Computed values

evGW0@r2SCAN predicts that Sc2ZnSnO6 [R3] (uniaxially strained by +2% along [0001]) has a calculated VBM–CBM gap of 5.29 eV.
PBEsol predicts that LiBa2AgP2 [P-6m2] (lattice fixed to that of LiBa2AgAs2) has a calculated VBM–CBM gap of 0.63 eV.
DD-r2SCANH gives ordered Ba0.5Sr0.5HfO3 [R3] (at 5 GPa) a calculated VBM–CBM gap of 7.37 eV.
optB88-vdW gives Pt5Au [P4/mmm] (biaxial ε∥ = -2.4%, (001) plane) a calculated VBM–CBM gap of 0.00 eV.
r2SCAN predicts that rhombohedral BFO [R3c] (biaxial ε∥ = -3%, (0001) plane) has a calculated VBM–CBM gap of 1.94 eV.
HSE06 gives La2AgGa3 [Cm] a calculated VBM–CBM gap of 0.00 eV.
HSE06 gives BaMgC2O6 [R-3] (on the lattice of SrMgC2O6) a calculated VBM–CBM gap of 6.40 eV.
LDA gives V2Te [I4/mmm] a calculated VBM–CBM gap of 0.00 eV.